When the band of the O-H stretch of hydrogen-bonded OH bonded to Hf (mixed with the O-H stretch of weakly hydrogen-bonded OH bonded to Si; one mode per cell) at the reacting site after the step O-HfBr3* + H2O → O-HfBr2(OH)* + HBr (earlier: HfBr4 binds at O-H and loses Br as HBr) on α-cristobalite SiO<sub>2</sub>(101) surface with 4.9 single silanol groups per nm² (1.6 nm² cell) is calculated with r2SCAN+rVV10 (remark: the product may have lower forms), the mean internuclear distance r of the bonds taking part in the stretch is 0.968 angstrom, the Cartesian interatomic force constant along the bond is 45.9 eV/Å², the share of the assigned vibration in the band is 59 % and the hydrogen-to-oxygen distance in the hydrogen bond is 1.93 angstrom.